KMg2BiTe (Pnma) by r²SCAN+rVV10 → magnetic moment 0.00 μB/atom
Y3Pa3Hf2O16 (C222) by r²SCAN → magnetic moment 0.00 μB/atom
Nb2Mo2N3 (I4/mmm) by r²SCAN → magnetic moment 0.00 μB/atom
TlAgThS3 (Cmcm) by r²SCAN → magnetic moment 0.00 μB/atom
CsSiBr3 (R3m) by HSE06+D3 → magnetic moment 0.00 μB/atom
Co3Al2Si3O12 garnet by r²SCAN+U → magnetic moment 0.00 μB/atom
Co16Si15As (R3) by r²SCAN → magnetic moment 0.09 μB/atom
Ca3LaAsSe3 (I-43m) by r²SCAN+rVV10 → magnetic moment 0.00 μB/atom